Computed values

Q: What does r²SCAN + spin-orbit coupling give for SrNiGe2 (Cmcm) (r2SCAN structure, axes c < a < b)?
A: The product ρλ of resistivity and mean free path (constant mean free path, along a) is 13.6 ×10⁻¹⁶ Ω m², the product ρλ of resistivity and mean free path (constant mean free path, along b) is 24.1 ×10⁻¹⁶ Ω m², the product ρλ of resistivity and mean free path (constant mean free path, along c) is 9.86 ×10⁻¹⁶ Ω m² and the product ρλ of resistivity and mean free path (constant mean free path, from the conductivity's mean over directions) is 13.8 ×10⁻¹⁶ Ω m².

Task: estimate the r²SCAN + spin-orbit coupling result for ScAgGe (P-62m) (r2SCAN structure).
Answer: product ρλ of resistivity and mean free path (constant mean free path, along a) 161 ×10⁻¹⁶ Ω m², product ρλ of resistivity and mean free path (constant mean free path, along c) 49.0 ×10⁻¹⁶ Ω m² and product ρλ of resistivity and mean free path (constant mean free path, from the conductivity's mean over directions) 91.5 ×10⁻¹⁶ Ω m²

Task: estimate the PBEsol result for inverse perovskite Ba3PbO (Pm-3m) (r2SCAN structure) (remark: without dispersion, so weakly bound layers or chains may lie too far apart; its Fermi surface is small, so slight doping could change this greatly; it has a gap, or nearly one, in some functional, so may be no metal).
Answer: product ρλ of resistivity and mean free path (constant mean free path) 506 ×10⁻¹⁶ Ω m²

Q: What does LAK give for the Ba-In compound BaIn2 (Imma) (r2SCAN structure, axes a < b < c)?
A: The product ρλ of resistivity and mean free path (constant mean free path, along a) is 47.6 ×10⁻¹⁶ Ω m², the product ρλ of resistivity and mean free path (constant mean free path, along b) is 99.2 ×10⁻¹⁶ Ω m², the product ρλ of resistivity and mean free path (constant mean free path, along c) is 76.5 ×10⁻¹⁶ Ω m² and the product ρλ of resistivity and mean free path (constant mean free path, from the conductivity's mean over directions) is 68.0 ×10⁻¹⁶ Ω m².